Calculated properties

According to DFT-r2SCAN, LiZr3N4 in Pm-3m has a 300 K resistivity of 8-nm-wide square nanowires calculated with the r²SCAN functional of 30.5 μΩ·cm. At the DFT-r2SCAN level, trigonal Mg₂ScO₃ in #164 shows a volumetric mass density of 3.96 g/cm³, a formation energy ΔEcp relative to the most competing phases of 149 meV atom⁻¹, a cohesive energy Ec of 5.61 eV/atom and a DOS at EF of 0.22 per eV per atom. According to DFT-r2SCAN, cubic ZrRuRhAl in #216 has a volumetric mass density of 8.69 g/cm³, a formation energy ΔEcp relative to the most competing phases of -22 meV atom⁻¹, a cohesive energy Ec of 6.22 eV/atom and a DOS at EF of 0.05 per eV per atom. At the the Boltzmann equation for a metal (r²SCAN, scaled by Ziman's formula, with PBEsol's spin-orbit correction) level, TaMo2 in P-3m1 (spin-orbit: if heavy) shows a Ziman resistivity ρe-ph at T = 77 K (r²SCAN plus SOC correction, if any) of 0.60 μΩ·cm. According to DFT-PBEsol, LiLa2O3 in Immm has a shear modulus of 70 GPa and a Young's modulus (Y) of 180 GPa. At the DFT-r2SCAN level, hexagonal CoPd₃ in #194 shows an average volume per atom of 14.2 A^3/atom. At the BSE on r²SCAN level, orthorhombic (BF₃)(PF₃) in #19 (element: P) shows an energy of the first P K-edge peak below the conduction band minimum (BSE) of 7.1 eV and a linear dichroism at the P 1s absorption edge of 0.61 Mb. At the r²SCAN+U level, orthorhombic CuPtGe₂O₇ in #65 shows a formation energy from the elements of -1.33 eV/atom.